PbFe2TiO6 (space group R3, no. 146) was studied in HSE03, where its calculated smallest direct gap equals 2.389 eV and its largest spin moment on one atom equals 4.133 μB.
Within r²SCAN, PbCdTe2 (space group R-3m, no. 166) (+2.4% axial strain in the [0001] direction) is found to have a mean transverse strain of -0.758 %.
Ga2Al2SnO8 (space group C2/m) (+2% biaxial strain in the (001) plane, other dimensions held) was studied in SevenNet-0 (machine-learned potential), where its energy relative to the unstrained cell equals 9.879 meV/atom and its mean in-plane stress, positive in tension equals 6.774 GPa.
In2GaSb2As (space group Cm) was studied in GGA-PBE, where its bulk modulus equals 43 GPa.